We ran r2SCAN+U on BiMn7O12 in C2/m and found that its plasma energy ħω_p is 2.00 eV, its Fermi-surface rms average of v_F is 3.47 ×10⁵ m/s, its ρ_0 × λ is 46.7 ×10⁻¹⁶ Ω m², its minimum plasma frequency is 1.67 eV, its largest intraband plasma frequency is 2.17 eV and its ρλ product along the best axis is 40.3 ×10⁻¹⁶ Ω m².
When BaMgPtAg in R3m is calculated with DFT-r2SCAN, the interband imaginary permittivity ε″ at 0.5 eV is 40, the interband imaginary permittivity ε″ at 0.75 eV is 42, the interband imaginary permittivity ε″ at 1 eV is 26, the interband imaginary permittivity ε″ at 1.25 eV is 21, the interband imaginary permittivity ε″ at 1.5 eV is 17 and the interband imaginary permittivity ε″ at 2 eV is 11.
We ran DFT-r2SCAN on trigonal YAgAu₂Zn₂ in P-3m1 and found that its bulk modulus B is 102 GPa.
When monoclinic LiBaInO₃ in P2₁/m is calculated with r2SCAN shifted to the HSE06 gap, the 589 nm refractive index along an indicatrix axis inclined at 36° to a is 1.94, the principal index of refraction at λ = 589 nm with vibration direction 18° from c is 1.96 and the RI at 589 nm (along b) is 1.97.